DFT results

transition-state theory on r2SCAN+rVV10 run on low-density amorphous SiO2, one Cl2 molecule, at one cell's bottleneck, in a ring of 8 Si and 8 O atoms, centred 2.86 Å from the nearest atom of the undisturbed glass, closest contact Cl to O 2.93 Å (remark: not checked against measurements; the glass is a bond-switching model; may hold only below about 10^3 Pa; uncertain by an order of magnitude or more; a real film may be far more permeable) finished: log₁₀ gas permeability in mol·m/(m²·s·Pa), that cell, dilute limit, 25 °C = -13.0